optB88-vdW run on rock-salt ZrC [Fm-3m], (001) surface, 9.4 Å film (remark: doubtful: it includes the strain energy of another functional's geometry) finished: γ_surf = 1.90 J/m2 [experiment: ZrC (Fm-3m): mean surface energy = 0.9 J/m²]